Computed values

Ti4NbSe8 (P-3m1); r2SCAN meta-GGA; maximum atomic magnetic moment μ_max: 0.99 Bohr magnetons; net magnetization: 0.11 T; magnitude of the spin polarization at the Fermi level: 38 %; min(E_non-FM) − E_FM: 10 meV per magnetic atom
triclinic Al23S23Te13V (P1); r2SCAN meta-GGA (remark: the magnetic order is undecided); maximum atomic magnetic moment μ_max: 1.73 Bohr magnetons; net magnetization: 0.01 T; min(E_non-FM) − E_FM: 0.0 meV per magnetic atom